Computed values

derived from r2SCAN, and from the RPA on the lowest face (on RPBE's orbitals, with r2SCAN's relaxation) run on CoAl3 (C2/m, no. 12) finished: shear modulus times atomic spacing, normalized by the random-phase approximation (RPA) surface energy = 13.3
derived from r2SCAN, and from the RPA on the lowest face (on RPBE's orbitals, with r2SCAN's relaxation) run on AlB2 (P6/mmm, no. 191) finished: shear modulus times atomic spacing, normalized by the random-phase approximation (RPA) surface energy = 21.6